Calculated properties

compound & system & method & remark & result \\
\hline
bare (110)-oriented tungsten surface & surface W atom (bonded to 10 W, and to I of the adsorbate; level with the adsorbate-free surface's top heavy atom; one of 3 alike) beside reacted EtI (split into C2H5 (on W) and I (on W)), coverage 0.88 per nm² & PBEsol ΔSCF on r²SCAN+rVV10 geometries & its lab check passed, but had no case like this; other products may be lower & W 4f7/2 binding energy (referenced to the Fermi level, calibrated to one measured line) 31.19 eV; W 4f7/2 core-level shift with respect to the substrate line -0.20 eV \\
Mo(110) whose terrace holds 3.6 F atoms per nm² & etch step *MoO + *F → MoOF(g) (the Mo is an adatom, and takes F from the terrace), 1.12 nm² cell & r²SCAN+rVV10 & not checked against measurements & ΔE_rxn before desorption of the products -0.21 eV; reaction energy with the product kept adsorbed in its lowest-energy geometry found -0.55 eV \\
trisilicon tetranitride & recoiling N atom, β-Si3N4 structure, off the threefold axes, bonded to 3 Si, 182-atom cell at 0 K, kicked about 3° off [11-20], 60° from pointing at a bonded neighbour, on a line that passes 1.4 Å from the N atom 2.5 Å ahead & r²SCAN molecular dynamics & - & maximum displacement of the primary knock-on atom after a recoil of 11.9 eV 1.56 Å; maximum displacement of the primary knock-on atom after a recoil of 14.3 eV 1.78 Å; maximum displacement of the primary knock-on atom after a recoil of 17.2 eV 2.57 Å; maximum displacement of the primary knock-on atom after a recoil of 20.6 eV 3.31 Å; maximum displacement of the primary knock-on atom after a recoil of 22.6 eV 3.72 Å; maximum displacement of the primary knock-on atom after a recoil of 24.8 eV 5.13 Å \\
O interstitial in 3:1:1 (In:Ga:Zn) amorphous In-Ga-Zn oxide & at a site where it rests at charge 0 as a peroxide ion, with O bonded to In at 2.26 Å, In at 2.29 Å, In at 2.31 Å, and O bonded to In at 2.27 Å, In at 2.28 Å & HISS & a learned potential made the glass; not checked against measurements, and a related check on crystals missed; one site in one model & trap depth Ec − Et (0/2-) 0.55 eV; trap level Et − Ev (0/2-) 2.35 eV \\
gas-phase reaction Ru(chd)(CO)2 + Si(OH)(NH2)3 → RuH(OSi(NH2)3)(chd)(CO)2 & second reactant: a molecular model of a silanol on nitride; surface modeled: silicon nitride; chd: 1,3-cyclohexadiene & ωB97X-D3(BJ) & - & entropy of activation at 298 K and 1 bar (singlet pathway, from separated reactants) -193.9 J/(mol K); ZPE(TS) − ΣZPE(isolated reactants) for the singlet path -7.8 kJ/mol \\
F interstitial in 4:2:3 (In:Ga:Zn) amorphous In-Ga-Zn oxide & at a site where it rests at charge -1 as a fluoride ion, with F bonded to In at 2.25 Å, In at 2.31 Å, In at 2.47 Å, Fermi level at the conduction band minimum, against ½F2 & HISS & a learned potential made the glass; not checked against measurements; one site in one model & charged-state formation energy (q = -1) -3.75 eV \\
gaseous ZrHCl⁺ & doublet, cation of: chlorohydridozirconium & ωB97X-D3(BJ) & - & Hirshfeld charge of the zirconium atom 1.12 e; Hirshfeld charge of the hydrogen atom -0.11 e; Hirshfeld charge of the chlorine atom -0.02 e; integrated spin density on the Zr atom (Hirshfeld partitioning) 0.99; integrated spin density on the H atom (Hirshfeld partitioning) 0.00; integrated spin density on the Cl atom (Hirshfeld partitioning) 0.01 \\
3-layer InSe in γ-type (AbbA BccB CaaC) stacking & sites lettered from the bottom, anions in capitals & optB86b-vdW & not checked against measurements & unit-cell parameter frozen at the single-layer value 4.022 Å; layer-layer binding energy per vdW interface 18.84 meV/Å^2; potential step ΔV (upper minus lower vacuum) -16.7 mV; 2D polarization Pz (+z upward, normal to the layers) -0.148 pC/m \\
the gas-phase reaction AlH2(N(CH3)2) → AlH2 + N(CH3)2 & - & PBE0-D3(BJ) & not checked against measurements & reaction enthalpy at 298 K 378.1 kJ/mol; ΔS_rxn (298 K, 1 bar) 180 J/(mol K) \\
gas-phase reaction HfF4(NCMe) → HfF4 + MeCN & NCMe: acetonitrile & r²SCAN-D4//PBE0-D3(BJ) & not checked against measurements & bond dissociation enthalpy (BDE) at 298 K 75.1 kJ/mol \\
H interstitial in 3:1:2 (In:Ga:Zn) amorphous In-Ga-Zn oxide & - & DFT-r2SCAN & a learned potential made the glass; not checked against measurements; leaves out levels buried in the valence band; some of its traps are shallow in r2SCAN, and may ionise in a larger cell & standard deviation over sites of the filled Kohn-Sham defect level (charge -1, as a hydroxyl beside two trapped electrons) 0.27 eV \\
tetragonal P42/nmc Hf₀.₅Zr₀.₅O₂ with Ca substituting 3.12% of the cation sites and charge-compensating vacancies on 1.56% of the O sites & clamped to the polar phase's (001) plane at -2% biaxial strain, in its own lowest orientation, one quasi-random Zr16Hf15CaO63 cell & r²SCAN+rVV10 & - & effective coordination of O atoms 3.3; average bond length lav of O 2.141 Å \\